- Ga2Cu2Pt (space group R3m): DFT-PBE density 10.52 g/cm³, mean distance to the nearest neighbour 2.614 Å, lattice constant a 2.859 Å, lattice constant c 30.89 Å, mean distance from the Ga site to its 12 nearest neighbours 2.742 Å
- Al5N2P2As (space group Cm): DFT-PBE density 3.037 g/cm³, mean distance to the nearest neighbour 2.076 Å, lattice constant a 18.81 Å, lattice constant b 3.585 Å, lattice constant c 5.046 Å, β of the conventional cell 105.5 °
- Se (space group Pm-3m): PBE+D3(BJ) density 6.032 g/cm³, mean distance to the nearest neighbour 2.791 Å, lattice constant a 2.791 Å, shortest distance from Se to another atom 2.791 Å [experimental value: Se (hexagonal-rhombohedral, gray, P3121): density = 4.8 g/cm³]
- YbNb2O6 (space group P4/mmm): DFT-PBEsol density 6.420 g/cm³, mean distance to the nearest neighbour 2.019 Å, lattice constant a 3.875 Å, lattice constant c 7.834 Å, mean distance from the Yb site to its 12 nearest neighbours 2.639 Å
- zincblende InN: DFT-PBE density 6.689 g/cm³, mean distance to the nearest neighbour 2.182 Å, lattice constant a 5.039 Å, shortest distance from In to another atom 2.182 Å [experimental value: density = 6.97 g/cm³ (cubic, X-ray), a = 4.98 Å (cubic, 300 K)]
- SnS2 (space group Fd-3m), ε_biax = +1.5% in the (001) plane: DFT-PBE density 4.078 g/cm³, mean distance to the nearest neighbour 2.589 Å, shortest distance from Sn to its first shell of neighbours 2.589 Å, longest distance from Sn to its first shell of neighbours 2.619 Å, strain normal to the (001) plane -1.373 % [experimental value: unstrained SnS2 (P-3m1): density = 4.49 g/cm³]
- ZrSnSr2S2O4 (space group I4/m): DFT (LDA) density 5.228 g/cm³, mean distance to the nearest neighbour 2.303 Å, lattice constant a 5.719 Å, lattice constant c 9.970 Å, mean distance from the Sn site to its 4 nearest neighbours 2.073 Å
- ordered Zr0.5Hf0.5O2 (space group P-4m2): DFT (LDA) density 8.640 g/cm³, mean distance to the nearest neighbour 2.065 Å, lattice constant a 3.547 Å, lattice constant c 5.097 Å, mean distance from the Hf site to its 4 nearest neighbours 2.061 Å
- V2Ta2CN3 (space group C2/m): DFT-PBEsol density 11.20 g/cm³, mean distance to the nearest neighbour 2.091 Å, lattice constant a 11.64 Å, lattice constant b 2.910 Å, lattice constant c 4.988 Å, β of the conventional cell 114.7 °
- Pt3Co5Mn2 (space group P3m1): DFT-PBEsol (remark: doubtful) density 13.74 g/cm³, mean distance to the nearest neighbour 2.449 Å, lattice constant a 2.591 Å, lattice constant c 20.58 Å, mean distance from the Mn site to its 12 nearest neighbours 2.487 Å
- ZnPbSe2 (space group R-3m): DFT-PBEsol density 7.778 g/cm³, mean distance to the nearest neighbour 2.768 Å, lattice constant a 3.988 Å, lattice constant c 20.02 Å, mean distance from the Se site to its 3 nearest neighbours 2.683 Å
- ordered MgS0.5Te0.5 (space group P4/mmm): DFT-PBE density 3.845 g/cm³, mean distance to the nearest neighbour 2.808 Å, lattice constant a 4.002 Å, lattice constant c 5.616 Å, mean distance from the Mg site to its 6 nearest neighbours 2.823 Å
- Ga4As3P (space group P-43m): DFT-PBE density 4.831 g/cm³, mean distance to the nearest neighbour 2.438 Å, lattice constant a 5.685 Å, mean distance from the Ga site to its 4 nearest neighbours 2.462 Å
- Ni2LaCaC6 (space group Fm-3m): DFT-PBEsol density 5.296 g/cm³, mean distance to the nearest neighbour 2.093 Å, lattice constant a 7.731 Å, mean distance from the C site to its 2 nearest neighbours 1.933 Å
- CuGe2Zn3O6 (space group P4mm): rev-vdW-DF2 density 5.008 g/cm³, mean distance to the nearest neighbour 2.033 Å, lattice constant a 3.866 Å, lattice constant c 11.11 Å, mean distance from the Zn site to its 4 nearest neighbours 2.001 Å
- TlLi3H8N4 (space group I-4): DFT-PBEsol density 2.915 g/cm³, mean distance to the nearest neighbour 1.337 Å, lattice constant a 5.018 Å, lattice constant c 13.09 Å, mean distance from the Tl site to its 14 nearest neighbours 2.931 Å